Within HSE06, V_N near the interface of coherently strained Al0.5Ga0.5N on GaN(0001) (d = 6.1 Å into Al0.5Ga0.5N from interface 1, (0001) Ga-face of GaN abutting Al0.5Ga0.5N, NN: 2 Al + 2 Ga) (remark: one site in one model; one charge is only metastable; this method missed its lab check) is found to have a 0/-1 CTL relative to the Al0.5Ga0.5N VBM of 3.79 eV and an E_CBM(Al0.5Ga0.5N) − ε(0/-1) of 0.35 eV.